DFT results

| Formula | Space group | Method | Remark | Formation energy referenced to the Fm3̄m phases of SnSe and SrSe [meV per atom] |
|---|---|---|---|---|
| SrSn3Se4 | Pm-3m | DFT-HSE06 | doubtful: it includes the strain energy of another functional's geometry | 79.30 |
| Sr₃SnSe₄ | Pm3̄m | DFT-HSE06 | doubtful: it includes the strain energy of another functional's geometry | 46.65 |
| SrSnSe₂ | P4/mmm | DFT (LDA) | doubtful: the cell and its end members may not have kept one structure | 23.61 |